Compound	Symmetry	Case	Theory	Remark	Specific surface energy [J/m²]
(11-20)-oriented rhombohedral InAl2BSb4 surface	R3m, no. 160	4.2 Å thick film	LDA	-	0.45
(100)-oriented orthorhombic NbWSi4 surface	Cmmm, no. 65	4.6 Å thick film	PBEsol	-	2.28
(10-11)-oriented hexagonal NaIn2 surface	P6/mmm, no. 191	11.1 Å thick film	PBE	-	0.31
(10-10)-oriented hexagonal Hf2S surface	P63/mmc, no. 194	11.6 Å thick film	PBE	doubtful: it includes the strain energy of another functional's geometry	2.02
(110)-oriented B3 BeTe surface	-	6.0 Å thick film	PBEsol	-	0.55
YB4	P4/mbm	(100) surface, 14.0 Å film	PET-OMat-S (machine-learned potential)	-	2.24
(100)-oriented tetragonal BiCuSeO surface	P4/nmm, no. 129	7.7 Å thick film	PBE+D4	doubtful: it includes the strain energy of another functional's geometry	0.78
LiAuAsCl	Pmmn	(010) surface, 14.3 Å film	r²SCAN+SOC	doubtful: it includes the strain energy of another functional's geometry	0.46